Formula & Space group & Method & Remark & Enthalpy of mixing ΔH$_{mix}$ from the R-3m end members Ti$_2$PSe$_2$ and Zr$_2$PSe$_2$ [meV/atom] \\
\hline
monoclinic ZrTi$_3$P$_2$Se$_4$ & Pm & LDA & doubtful: it includes the strain energy of another functional's geometry & 17.59 \\